Calculated properties

Calculations on the (110) Li₂ScAg₂ surface (C2/m, No. 12) (thickness t = 3.5 Å) with DFT (PBEsol) yield a DOS near E_F (about ±0.2 eV) of 0.778 states/eV per atom.
With DFT (PBE), we obtain for the (100) W₂Mo₃ surface (C2/m, No. 12) (thickness t = 19.2 Å) a DOS near E_F (about ±0.2 eV) of 0.678 states/eV per atom.
With DFT (PBE), we obtain for FeB-type hafnium monosilicide (Pnma, No. 62) a DOS near E_F (about ±0.2 eV) of 0.232 states/eV per atom.
Calculations on a slab model of the (001) surface of tricobalt tetraselenide (thickness ~11 Å, Te replacing the outermost Se atoms) with DFT-LDA yield a DOS near E_F (about ±0.2 eV) of 0.881 states/eV per atom.
Calculations on a slab model of the (111) surface of ScPt₃ (thickness ~9 Å, La replacing the outermost Sc atoms) with r2SCAN+rVV10 yield a DOS near E_F (about ±0.2 eV) of 0.850 states/eV per atom.
With optB88-vdW, we obtain for a sheet of WVS3Te (Pmn21) (2 layers) a DOS near E_F (about ±0.2 eV) of 0.549 states/eV per atom.
Calculations on an atomically thin sheet of Ta₂PdS₆ (C2/m, No. 12) (1L) with PBE+D3(BJ) yield a DOS near E_F (about ±0.2 eV) of 0.158 states/eV per atom.
With DFT (PBEsol), we obtain for the (010) WMoO₅ surface (Amm2, No. 38) (thickness t = 5.6 Å) a DOS near E_F (about ±0.2 eV) of 0.266 states/eV per atom.
With DFT (PBE), we obtain for a slab model of the (112̄0) surface of SrAl₂Si₂ (thickness: approx. 8 Å, indexing: ordered cell, substitution: Y for outermost Sr) (remark: doubtful) a DOS near E_F (about ±0.2 eV) of 0.471 states/eV per atom.
With DFT (PBE), we obtain for the (001) surface of PtCo2Si6 (Immm) (17.1 Å film) a DOS near E_F (about ±0.2 eV) of 0.387 states/eV per atom.
Calculations on rock-salt nickel(II) oxide with LDA (VWN) (remark: doubtful) yield a DOS near E_F (about ±0.2 eV) of 0.888 states/eV per atom and a mean Fermi velocity ⟨v_F⟩ of 4.279 10⁵ m/s.
With DFT (PBEsol), we obtain for an atomically thin sheet of HfTaSe₄ (P2/m, No. 10) (2-layer slab) (remark: doubtful: the k-mesh, or the interpolation on it, may be too coarse) a DOS near E_F (about ±0.2 eV) of 0.391 states/eV per atom.
With DFT (r2SCAN), we obtain for a slab model of the (001) surface of nickel monosilicide (thickness ~11 Å, Pt replacing the outermost Ni atoms) a DOS near E_F (about ±0.2 eV) of 0.300 states/eV per atom.
With DFT-LDA, we obtain for TiMo₂ (P2₁/m, No. 11) a DOS near E_F (about ±0.2 eV) of 0.892 states/eV per atom.
With DFT (PBEsol), we obtain for the (100) TaW surface (Cmmm, No. 65) (thickness t = 6.5 Å) a DOS near E_F (about ±0.2 eV) of 1.573 states/eV per atom.
With DFT-LDA, we obtain for the (111) surface of Al2Ru (Fm-3m) (13.3 Å film) a DOS near E_F (about ±0.2 eV) of 0.391 states/eV per atom.
Calculations on the (100) rhodium ditelluride surface (Pnnm, No. 58) (thickness t = 13.5 Å) with DFT (PBE) (remark: doubtful) yield a DOS near E_F (about ±0.2 eV) of 0.785 states/eV per atom.
Calculations on the (10-10) surface of CoPd (R-3m) (3.8 Å film) with DFT (PBE) yield a DOS near E_F (about ±0.2 eV) of 1.372 states/eV per atom, a DOS spin polarization near E_F of -78.43 % and a largest atomic spin magnetic moment of 2.112 μB.
Calculations on In₂PSb (P3m1, No. 156) with DFT (PBE) yield a DOS near E_F (about ±0.2 eV) of 0.055 states/eV per atom.
With revPBE+D3(BJ), we obtain for the (100) surface of Cu2ZnPbS4 (I-4) (11.1 Å film) a DOS near E_F (about ±0.2 eV) of 0.504 states/eV per atom.
Calculations on the (010) ScNb₂VB₄ surface (Amm2, No. 38) (thickness t = 8.3 Å) with DFT (PBEsol) yield a DOS near E_F (about ±0.2 eV) of 0.709 states/eV per atom.
With DFT (PBEsol), we obtain for the (112̄0) hcp iron surface (thickness t = 4.9 Å) (remark: doubtful) a DOS near E_F (about ±0.2 eV) of 2.208 states/eV per atom.
Calculations on the (001) RuNiGe₂ surface (P2₁, No. 4) (thickness t = 14.2 Å) with DFT (r2SCAN) yield a DOS near E_F (about ±0.2 eV) of 0.494 states/eV per atom.
Calculations on the (100) ThCr2Si2-type BaNi₂As₂ surface (thickness t = 12.2 Å) with DFT (PBE) yield a DOS near E_F (about ±0.2 eV) of 0.670 states/eV per atom.
With DFT (PBEsol), we obtain for the (001) surface of Nb2VSi6 (C222) (19.5 Å film) a DOS near E_F (about ±0.2 eV) of 0.614 states/eV per atom.
With DFT-LDA, we obtain for the (110) Cd₂SSe surface (P4/mmm, No. 123) (thickness t = 8.3 Å) (remark: doubtful) a DOS near E_F (about ±0.2 eV) of 0.132 states/eV per atom.
Calculations on a slab model of the (110) surface of CoPt (thickness ~11 Å, Pd replacing the outermost Pt atoms) with DFT (PBEsol) yield a DOS near E_F (about ±0.2 eV) of 1.307 states/eV per atom, a DOS spin polarization near E_F of -72.31 % and a largest atomic spin magnetic moment of 2.012 μB.
With DFT (r2SCAN), we obtain for Ru₂ZnGe (P4/mmm, No. 123) a DOS near E_F (about ±0.2 eV) of 0.975 states/eV per atom and a mean Fermi velocity ⟨v_F⟩ of 3.784 10⁵ m/s.
Calculations on the (010) AgCu₂Sn surface (P2₁/m, No. 11) (thickness t = 8.9 Å) with revPBE yield a DOS near E_F (about ±0.2 eV) of 0.299 states/eV per atom.
Calculations on the (001) surface of OsO2 (P42/mnm) (11.2 Å film) with DFT-LDA yield a DOS near E_F (about ±0.2 eV) of 0.404 states/eV per atom.
Calculations on the (001) HfTiSi₄ surface (P2/c, No. 13) (thickness t = 12.1 Å) with DFT (PBEsol) yield a DOS near E_F (about ±0.2 eV) of 0.483 states/eV per atom.
With DFT (PBEsol), we obtain for the (112̄0) SrMn₂As₂ surface (P3̄m1, No. 164) (thickness t = 4.0 Å) (remark: not the ground state) a DOS near E_F (about ±0.2 eV) of 0.625 states/eV per atom, a DOS spin polarization near E_F of -52.62 % and a largest atomic spin magnetic moment of 2.982 μB.